First-principles data

We ran transition-state theory on r²SCAN+rVV10 (no better than guessing on published processes) on the initial uptake of MoO2Cl2 with no inhibitor on pair of bare Cu(110) and, as its reference, amorphous HfO₂ with 6.7 OH/nm² (under 10 Pa of precursor) (remark: this method missed its lab check on sticking probabilities; first steps on ideal surfaces, not a film's selectivity; one patch of a glass that a learned potential made; this approach missed its lab check on selectivity; uptake on Cu(110) may be too high) and found that its log10 of the uptake rate ratio of Cu(110) to HfO₂ at 250 °C is 0.0, its log10 of the uptake rate ratio of Cu(110) to HfO₂ at 400 °C is 0.0 and its log10 of the uptake rate ratio of Cu(110) to HfO₂ at 550 °C is 0.0.